DFT results

| formula | symmetry | system | method | remark | result |
|---|---|---|---|---|---|
| ZrZn3 | Pm-3m | - | HSEsol | - | calculated bandgap 0.00 eV |
| GeSbSe₃ | R3̄ | - | rVV10 | - | cell volume per atom 27.7 A^3/atom |
| LaLuNb₂O₈ | I4̄ | - | r2SCAN+D3(BJ)-ATM | - | cell volume per atom 12.9 A^3/atom |
| α-magnesium dichloride | R3̄m | [11̄00]–[112̄0] shear strain: +3.6% | r2SCAN+D3(BJ) | without LO-TO splitting | top zone-centre optical mode 353 cm-1 |
| Al3B2P3N2 | R3m | - | r2SCAN+SOC | doubtful: it includes the strain energy of another functional's geometry | formation energy -0.27 eV per atom |
| TiCoIrSn | I4̄m2 | - | DFT (PBEsol) | - | polycrystalline shear modulus in the Voigt-Reuss-Hill approximation 79.82 GPa; VRH Young's modulus 212.9 GPa; elastic stiffness constant C11 272.3 GPa; elastic stiffness constant C12 184.1 GPa; elastic stiffness constant C13 169.7 GPa; elastic stiffness constant C33 331.7 GPa |
| TlSe-type InGaTe₂ | - | +2% equibiaxial strain in (110) | hybrid DFT (HSE06) | - | calculated bandgap 0.33 eV |
| Ca2IrSi | Amm2 | - | hybrid DFT (HSE06) | - | D(E) averaged from about 0.2 eV below to about 0.2 eV above EF 0.375 states/eV per atom; avg. Fermi velocity vF 4.931 10⁵ m/s |
| ZrAgPdAu | Pmmm | - | DFT (r2SCAN) | - | formation energy -0.30 eV per atom |
| Cs₂NaZnF₆ | Fm3̄m | under an applied pressure of 4 GPa | DFT (r2SCAN) | - | cell volume per atom 15.3 A^3/atom |
| NaAgF₂ | P6₃/mmc | - | r2SCAN+D4 | without LO-TO splitting | top zone-centre optical mode 405 cm-1 |
| BeLiAgGeS₄ | I4̄ | - | DFT (PBEsol) | - | K0 63 GPa |
| Ba₂Cu | P3̄m1 | - | HISS+SOC | - | calculated bandgap 0.00 eV |
| Pd₂AuSn₂ | P3m1 | - | PET-OMat-S (machine-learned potential) | - | formation energy -0.39 eV per atom |
| Y₄Ga₂N | I4/mmm | - | hybrid DFT (HSE06) | - | D(E) averaged from about 0.2 eV below to about 0.2 eV above EF 0.379 states/eV per atom |
| ZrTi₂Ag₃Zn₃In₃ | Cmm2 | - | PBEsol+DMFT | - | maximum dynamically screened moment of a d shell in the paramagnetic state 0.421 μB; maximum instantaneous local moment of a d shell 1.727 μB; effective mass enhancement 1.296 |